Computed values

LuKTe₂ (R3̄m, rhombohedral), fixed KGdTe₂ cell
functional: GGA-PBEsol
bulk modulus: 25 GPa

LiCuSe (P63/mmc)
functional: r²SCAN
bulk modulus: 49 GPa

FrKNaSb (P-3m1), on the lattice of FrRbNaSb
functional: r²SCAN
bulk modulus: 8 GPa

NaCl-type YS
functional: r²SCAN
bulk modulus: 100 GPa
observed: bulk modulus 96.95 GPa

Ni₂Lu₂O₇ (Fd3̄m, cubic)
functional: HISS
bulk modulus: 242 GPa

Fe₅ZrMn₄ (P4/mmm, tetragonal), at a pressure of 6 GPa
functional: PET-OMat-S (machine-learned potential)
bulk modulus: 209 GPa

AgLuOSe (P4/nmm, tetragonal)
functional: GGA-PBEsol
bulk modulus: 90 GPa

Hg₄ZnSe₂Te₃ (I4̄m2, tetragonal), fixed CdHg₄Se₂Te₃ cell
functional: SG4
bulk modulus: 38 GPa